Computed values

| crystal | space group | functional | result |
|---|---|---|---|
| ZnZrHf2 | No. 123 | r2SCAN | number of electrons in occupied 5d states per Hf atom 3.2; EF-referenced center of mass of the occupied Hf 5d partial DOS -1.69 eV; number of electrons in occupied 4d states per Zr atom 3.1; EF-referenced center of mass of the occupied Zr 4d partial DOS -1.53 eV; number of electrons in occupied 3d states per Zn atom 9.9; EF-referenced center of mass of the occupied Zn 3d partial DOS -7.39 eV |
| Am4Pd3Au | Pmm2 | r2SCAN | number of electrons in occupied 5d states per Au atom 9.5; EF-referenced center of mass of the occupied Au 5d partial DOS -5.21 eV |
| Ga3RuV12 | No. 47 | r2SCAN | number of electrons in occupied 3d states per V atom 4.0; EF-referenced center of mass of the occupied V 3d partial DOS -1.56 eV; number of electrons in occupied 4d states per Ru atom 7.3; EF-referenced center of mass of the occupied Ru 4d partial DOS -3.21 eV; number of electrons in occupied 4s states per Ga atom 1.2; EF-referenced center of mass of the occupied Ga 4s partial DOS -7.31 eV |
| Cs2MnSO4F3 | No. 14 | r2SCAN+U | number of electrons in occupied 2p states per O atom 4.9; centroid of the occupied O 2p PDOS (E_VBM = 0) -3.19 eV; number of electrons in occupied 2p states per F atom 5.7; centroid of the occupied F 2p PDOS (E_VBM = 0) -3.62 eV |
| Ga3Ir4TaCa2 | No. 115 | r2SCAN | number of electrons in occupied 4p states per Ga atom 2.4; EF-referenced center of mass of the occupied Ga 4p partial DOS -3.31 eV |
| C2H13B11KNO | No. 12 | r2SCAN+rVV10 | number of electrons in occupied 3p states per K atom 6.0; centroid of the occupied K 3p PDOS (E_VBM = 0) -11.85 eV; number of electrons in occupied 2p states per B atom 2.3; centroid of the occupied B 2p PDOS (E_VBM = 0) -2.92 eV; number of electrons in occupied 2p states per C atom 2.4; centroid of the occupied C 2p PDOS (E_VBM = 0) -5.78 eV |
| Ta3AsS3 | No. 176 | r2SCAN | number of electrons in occupied 5d states per Ta atom 4.0; EF-referenced center of mass of the occupied Ta 5d partial DOS -3.24 eV; number of electrons in occupied 4s states per As atom 1.5; EF-referenced center of mass of the occupied As 4s partial DOS -12.17 eV; number of electrons in occupied 4p states per As atom 3.7; EF-referenced center of mass of the occupied As 4p partial DOS -4.12 eV |
| GaNiSc | No. 12 | r2SCAN | number of electrons in occupied 3d states per Sc atom 1.8; EF-referenced center of mass of the occupied Sc 3d partial DOS -1.99 eV; number of electrons in occupied 3d states per Ni atom 8.8; EF-referenced center of mass of the occupied Ni 3d partial DOS -2.04 eV; number of electrons in occupied 4s states per Ga atom 1.2; EF-referenced center of mass of the occupied Ga 4s partial DOS -6.79 eV |
| InPd2Np2 | No. 127 | r2SCAN | number of electrons in occupied 6d states per Np atom 2.3; EF-referenced center of mass of the occupied Np 6d partial DOS -2.58 eV; number of electrons in occupied 5f states per Np atom 4.1; EF-referenced center of mass of the occupied Np 5f partial DOS -0.92 eV; number of electrons in occupied 4d states per Pd atom 9.2; EF-referenced center of mass of the occupied Pd 4d partial DOS -3.62 eV |
| Bi3Ga3Zr10 | No. 189 | r2SCAN | number of electrons in occupied 6s states per Bi atom 1.5; EF-referenced center of mass of the occupied Bi 6s partial DOS -12.03 eV; number of electrons in occupied 6p states per Bi atom 3.5; EF-referenced center of mass of the occupied Bi 6p partial DOS -3.70 eV |
| Sc6Fe2Sn | Immm | r2SCAN | number of electrons in occupied 3d states per Sc atom 1.9; EF-referenced center of mass of the occupied Sc 3d partial DOS -1.38 eV; number of electrons in occupied 3d states per Fe atom 6.9; EF-referenced center of mass of the occupied Fe 3d partial DOS -2.24 eV; number of electrons in occupied 5s states per Sn atom 1.4; EF-referenced center of mass of the occupied Sn 5s partial DOS -7.87 eV |
| Rh5NbTi2 | No. 55 | r2SCAN | number of electrons in occupied 3d states per Ti atom 2.7; EF-referenced center of mass of the occupied Ti 3d partial DOS -2.81 eV; number of electrons in occupied 4d states per Nb atom 4.0; EF-referenced center of mass of the occupied Nb 4d partial DOS -3.71 eV; number of electrons in occupied 4d states per Rh atom 8.3; EF-referenced center of mass of the occupied Rh 4d partial DOS -3.24 eV |
| C9H13NO4 | No. 4 | r2SCAN+rVV10 | number of electrons in occupied 2p states per N atom 3.3; centroid of the occupied N 2p PDOS (E_VBM = 0) -3.51 eV |
| SrBiGaO4 | Cmcm | r2SCAN | number of electrons in occupied 4p states per Ga atom 0.8; centroid of the occupied Ga 4p PDOS (E_VBM = 0) -3.52 eV; number of electrons in occupied 2p states per O atom 5.1; centroid of the occupied O 2p PDOS (E_VBM = 0) -2.49 eV |
| Zr2Au2Ga3 | Cmcm | r2SCAN | number of electrons in occupied 4p states per Ga atom 2.3; EF-referenced center of mass of the occupied Ga 4p partial DOS -3.38 eV |
| BaMnAgAs2 | I-4m2 | r2SCAN | number of electrons in occupied 5p states per Ba atom 6.0; EF-referenced center of mass of the occupied Ba 5p partial DOS -13.79 eV; number of electrons in occupied 3d states per Mn atom 5.5; EF-referenced center of mass of the occupied Mn 3d partial DOS -3.27 eV; number of electrons in occupied 4d states per Ag atom 9.8; EF-referenced center of mass of the occupied Ag 4d partial DOS -4.97 eV |
| AlPtTi | No. 194 | r2SCAN | number of electrons in occupied 3d states per Ti atom 2.8; EF-referenced center of mass of the occupied Ti 3d partial DOS -2.05 eV; number of electrons in occupied 5d states per Pt atom 9.0; EF-referenced center of mass of the occupied Pt 5d partial DOS -4.26 eV; number of electrons in occupied 3p states per Al atom 2.5; EF-referenced center of mass of the occupied Al 3p partial DOS -3.61 eV |
| Ba4U3O10 | C2 | r2SCAN+U | number of electrons in occupied 2p states per O atom 4.9; centroid of the occupied O 2p PDOS (E_VBM = 0) -4.64 eV |
| Mg6Sb2PN | No. 225 | r2SCAN | number of electrons in occupied 5s states per Sb atom 1.8; centroid of the occupied Sb 5s PDOS (E_VBM = 0) -8.74 eV; number of electrons in occupied 5p states per Sb atom 4.9; centroid of the occupied Sb 5p PDOS (E_VBM = 0) -1.82 eV; number of electrons in occupied 3p states per P atom 5.0; centroid of the occupied P 3p PDOS (E_VBM = 0) -2.86 eV |
| IrCaSrSi | No. 160 | r2SCAN+rVV10 | number of electrons in occupied 5d states per Ir atom 8.4; EF-referenced center of mass of the occupied Ir 5d partial DOS -2.89 eV; number of electrons in occupied 3p states per Si atom 3.2; EF-referenced center of mass of the occupied Si 3p partial DOS -3.37 eV |
| Pb2PtF8 | C2/m | r2SCAN | number of electrons in occupied 6s states per Pb atom 1.9; centroid of the occupied Pb 6s PDOS (E_VBM = 0) -4.63 eV; number of electrons in occupied 6p states per Pb atom 0.6; centroid of the occupied Pb 6p PDOS (E_VBM = 0) -3.67 eV; number of electrons in occupied 5d states per Pt atom 7.4; centroid of the occupied Pt 5d PDOS (E_VBM = 0) -3.25 eV |
| Ti2CoAg | P4/mmm | r2SCAN | number of electrons in occupied 3d states per Ti atom 3.0; EF-referenced center of mass of the occupied Ti 3d partial DOS -1.74 eV; number of electrons in occupied 3d states per Co atom 7.8; EF-referenced center of mass of the occupied Co 3d partial DOS -2.51 eV; number of electrons in occupied 4d states per Ag atom 9.7; EF-referenced center of mass of the occupied Ag 4d partial DOS -5.39 eV |
| AlInAuCa | No. 38 | r2SCAN | number of electrons in occupied 3p states per Al atom 2.5; EF-referenced center of mass of the occupied Al 3p partial DOS -3.06 eV |
| IrLa4Ge | No. 11 | r2SCAN | number of electrons in occupied 5d states per La atom 2.1; EF-referenced center of mass of the occupied La 5d partial DOS -1.77 eV; number of electrons in occupied 4f states per La atom 0.2; EF-referenced center of mass of the occupied La 4f partial DOS -1.69 eV; number of electrons in occupied 5d states per Ir atom 7.9; EF-referenced center of mass of the occupied Ir 5d partial DOS -2.82 eV |
| In2SrGe2 | No. 164 | r2SCAN | number of electrons in occupied 5s states per In atom 1.0; EF-referenced center of mass of the occupied In 5s partial DOS -6.23 eV; number of electrons in occupied 5p states per In atom 1.8; EF-referenced center of mass of the occupied In 5p partial DOS -4.22 eV; number of electrons in occupied 4s states per Ge atom 1.4; EF-referenced center of mass of the occupied Ge 4s partial DOS -8.41 eV |
| ordered LaPdSb0.5P0.5 | No. 187 | r2SCAN | number of electrons in occupied 5d states per La atom 1.9; EF-referenced center of mass of the occupied La 5d partial DOS -3.15 eV; number of electrons in occupied 4f states per La atom 0.2; EF-referenced center of mass of the occupied La 4f partial DOS -2.30 eV; number of electrons in occupied 4d states per Pd atom 9.3; EF-referenced center of mass of the occupied Pd 4d partial DOS -3.65 eV |
| Ca2GeS3 | No. 71 | r2SCAN | number of electrons in occupied 4s states per Ge atom 1.9; centroid of the occupied Ge 4s PDOS (E_VBM = 0) -6.31 eV; number of electrons in occupied 4p states per Ge atom 1.8; number of electrons in occupied 3p states per S atom 5.1; centroid of the occupied S 3p PDOS (E_VBM = 0) -2.34 eV |
| Al3AuNi2 | No. 123 | r2SCAN | number of electrons in occupied 3d states per Ni atom 9.0; EF-referenced center of mass of the occupied Ni 3d partial DOS -2.45 eV; number of electrons in occupied 5d states per Au atom 9.6; EF-referenced center of mass of the occupied Au 5d partial DOS -6.00 eV; number of electrons in occupied 3p states per Al atom 2.4; EF-referenced center of mass of the occupied Al 3p partial DOS -4.77 eV |
| Co7Mo6 | No. 166 | r2SCAN | number of electrons in occupied 4d states per Mo atom 5.3; EF-referenced center of mass of the occupied Mo 4d partial DOS -2.66 eV; number of electrons in occupied 3d states per Co atom 7.7; EF-referenced center of mass of the occupied Co 3d partial DOS -2.80 eV |
| BaPtSi2 | Cmcm | r2SCAN | number of electrons in occupied 5p states per Ba atom 6.0; EF-referenced center of mass of the occupied Ba 5p partial DOS -12.97 eV; number of electrons in occupied 5d states per Pt atom 9.0; EF-referenced center of mass of the occupied Pt 5d partial DOS -3.96 eV; number of electrons in occupied 3p states per Si atom 3.1; EF-referenced center of mass of the occupied Si 3p partial DOS -2.99 eV |
| Hf2TiPd3 | Cmmm | r2SCAN | number of electrons in occupied 5d states per Hf atom 2.9; EF-referenced center of mass of the occupied Hf 5d partial DOS -2.84 eV; number of electrons in occupied 3d states per Ti atom 2.8; EF-referenced center of mass of the occupied Ti 3d partial DOS -1.37 eV; number of electrons in occupied 4d states per Pd atom 9.2; EF-referenced center of mass of the occupied Pd 4d partial DOS -3.92 eV |
| Au2Co2La5 | No. 2 | r2SCAN | number of electrons in occupied 5d states per La atom 2.3; EF-referenced center of mass of the occupied La 5d partial DOS -1.77 eV; number of electrons in occupied 4f states per La atom 0.2; EF-referenced center of mass of the occupied La 4f partial DOS -1.42 eV; number of electrons in occupied 3d states per Co atom 7.8; EF-referenced center of mass of the occupied Co 3d partial DOS -1.90 eV |